ice XI (water); LDA; heat of formation: -1.38 eV/atom; vs lab value: H2O (ice, P63/mmc): formation enthalpy = -292.05 kJ/mol (298 K)
CaPt5 (P6/mmm); PW91; DOS within ~0.2 eV of EF: 0.572 states/eV per atom
Sr2GaBiO6 (Fm-3m), on the lattice of Sr2GaTaO6; HSE06; calculated min. direct gap: 1.629 eV
ordered HgSe0.5Te0.5 (P-4m2), -4.5% uniaxial strain along [001]; revTPSS; E_strain: 3.472 meV per atom; tension-positive uniaxial stress: -0.728 GPa